Simulation summary

Crystal & Symmetry & Functional & Result \\
\hline
orthorhombic zinc indium fluoride (ZnInF$_3$) & No. 63 & r2SCAN+rVV10 shifted to the HSE06 gap & refractive index n along [100] at λ = 589 nm 0.14; refractive index at 589 nm for light polarized along b 1.88; index of refraction for c-polarized light (589 nm) 1.89 \\
monoclinic barium calcium iron fluoride (BaCaFeF$_7$) & No. 14 & r2SCAN+U shifted to the HSE06 gap & refractive index n at 26° from [100] (λ = 589 nm) 1.53; refractive index at 589 nm for light polarized along b 1.55; 589 nm refractive index for polarization 28° off the c-axis 1.55 \\
monoclinic rubidium manganese fluoride (RbMnF$_4$) & No. 14 & r2SCAN+U shifted to the HSE06 gap & refractive index n at 39° from [100] (λ = 589 nm) 1.57; refractive index at 589 nm for light polarized along b 1.57; 589 nm refractive index for polarization 40° off the c-axis 1.59 \\
C6H5AgN2O2S & P212121 & r2SCAN+rVV10 shifted to the HSE06 gap & refractive index n along [100] at λ = 589 nm 1.93; refractive index at 589 nm for light polarized along b 1.91; index of refraction for c-polarized light (589 nm) 2.02 \\
C14H8N2O6U & P-1 & r2SCAN+rVV10 shifted to the HSE06 gap & refractive index n at 56° from [100] (λ = 589 nm) 1.60; refractive index n at 46° from [100] (λ = 589 nm) 1.99; n(589 nm) at 47° from the b axis 2.48 \\
C7H5Cl3O & P21/c & r2SCAN+rVV10 shifted to the HSE06 gap & refractive index at 589 nm for light polarized along b 1.65; refractive index n at 22° from [100] (λ = 589 nm) 1.87; 589 nm refractive index for polarization 52° off the c-axis 1.96 \\
tetragonal gallium aluminum antimonide (GaAlSb$_2$) & No. 115 & r2SCAN+rVV10 shifted to the HSE06 gap & index of refraction at 589 nm for light polarized perpendicular to the c-axis 4.20; index of refraction for c-polarized light (589 nm) 4.23 \\
rhombohedral sodium indium sulfide (NaInS$_2$) & No. 166 & r2SCAN shifted to the HSE06 gap & index of refraction at 589 nm for light polarized perpendicular to the c-axis 2.49; index of refraction for c-polarized light (589 nm) 2.37 \\
C18H6S3 & P21 & r2SCAN+rVV10 shifted to the HSE06 gap & refractive index at 589 nm for light polarized along b 1.78; 589 nm refractive index for polarization 11° off the c-axis 2.58; refractive index n at 18° from [100] (λ = 589 nm) 2.60 \\
Se6 Tl3 U1 Y2 & No. 12 & r2SCAN+rVV10 shifted to the HSE06 gap & n(589 nm) at 25° from the b axis 2.46; refractive index n at 25° from [100] (λ = 589 nm) 2.49; refractive index n for 589 nm light polarised normal to (001) 2.95 \\
rhombohedral rubidium cerium scandium selenide (Rb$_3$CeSc$_3$Se$_8$) & No. 166 & r2SCAN+rVV10 shifted to the HSE06 gap & index of refraction at 589 nm for light polarized perpendicular to the c-axis 2.84; index of refraction for c-polarized light (589 nm) 2.36 \\
monoclinic Na$_4$InSbO$_6$ & No. 5 & r2SCAN shifted to the HSE06 gap & refractive index n for 589 nm light polarised normal to (001) 1.76; refractive index at 589 nm for light polarized along b 1.81; refractive index n along [100] at λ = 589 nm 1.81 \\
La2SnO2S3 & Pnma & r2SCAN shifted to the HSE06 gap & refractive index n along [100] at λ = 589 nm 2.45; refractive index at 589 nm for light polarized along b 2.61; index of refraction for c-polarized light (589 nm) 2.40 \\
CaMoON2 & P1 & r2SCAN shifted to the HSE06 gap & n(589 nm) at 39° from the b axis 3.15; 589 nm refractive index for polarization 26° off the c-axis 3.37; refractive index n at 7° from [100] (λ = 589 nm) 3.74 \\
trigonal lead actinium tantalum oxide (PbAcTaO$_6$) & No. 163 & r2SCAN shifted to the HSE06 gap & index of refraction at 589 nm for light polarized perpendicular to the c-axis 2.19; index of refraction for c-polarized light (589 nm) 2.02 \\
Eu1 K3 O6 Sb2 & No. 164 & r2SCAN shifted to the HSE06 gap & index of refraction at 589 nm for light polarized perpendicular to the c-axis 1.91; index of refraction for c-polarized light (589 nm) 1.80 \\